Simulation summary

- zero-bias junction of FE Hf0.5Zr0.5O2(001) (Pca2_1) with Ti-terminated TiN(111) on both sides, 8 cation planes thick, ordered alloy, rock-salt TiN strained to fit the film, abrupt single-domain model, polarization counted from cubic fluorite, with 1/2 N added for each outermost cation at its top interface, at the bottom electrode: spin-polarized r2SCAN+rVV10 on geometries relaxed without spin (remark: the same calculation in r2SCAN+rVV10 missed its lab check; a band edge is near the Fermi level in r2SCAN+rVV10, so carriers may spill into the film; electrons in the film probably pin an interface's barrier; includes any change in the interface's bonding) n-type Schottky barrier for P away from the electrode relative to P toward it 0.42 eV
- ferroelectric o-phase (Pca21) Hf0.5Zr0.5O2 (001) layer between two grounded W (110) contacts, 8 cation planes thick, ordered alloy, bcc W strained to fit the film, abrupt single-domain model, polarization counted from cubic fluorite, with Mg in place of all the outermost cations and 1 O removed for each outermost cation at its top interface, at the top electrode: RPBE on r2SCAN+rVV10 geometries (remark: the same calculation in r2SCAN+rVV10 missed its lab check; includes any change in the interface's bonding) n-type Schottky barrier for P away from the electrode relative to P toward it 0.29 eV